Mn impurity at the Σ9 (221)[1-10] symmetric tilt grain boundary in face-centered cubic Rh, solute swapped for a Rh atom 3.6 Å from the plane of the boundary, one per 0.87 nm² of boundary area; r²SCAN (remark: this method missed its lab check); impurity segregation energy with respect to the substitutional position in bulk Rh (negative = attractive) -0.12 eV
Si segregant at the N-terminated Rh(111)/TiN(111) coincidence interface, solute at an Rh site, 1.0 Å from the interface plane, 1.00 nm² of interface per solute atom, matching 16:13 surface unit cells, rotated 13.9°, TiN at -0.4% and -0.4% strain; r²SCAN (remark: not checked against measurements; an idealized interface, with no sites tried inside the TiN); impurity segregation energy with respect to the substitutional position in bulk Rh (negative = attractive) -0.10 eV
P segregant at the O-terminated Rh(111)/SiO2(0001) coincidence interface (SiO2 as α-quartz), substituting on the most open Rh site, one solute atom per 0.81 nm², matched at 13:4 surface cells, rotated by 13.9°, SiO2 strained by -1.5% and -1.5%; r²SCAN (remark: not checked against measurements; an idealized interface, with no sites tried inside the SiO2; a lower, rearranged form isn't counted); impurity segregation energy with respect to the substitutional position in bulk Rh (negative = attractive) -1.37 eV
Cl at the coincidence-lattice interface between Rh(111) and Si-terminated 3C-SiC(111), Γ = 1/0.75 atoms/nm², 4:3 interface supercell, twisted by 30°, SiC lattice strained 0.7% and 0.7%; PBEsol (remark: not checked against measurements; an idealized interface, with no sites tried inside the SiC); E_seg,min (from a bulk Rh substitutional site, negative if bound) -0.94 eV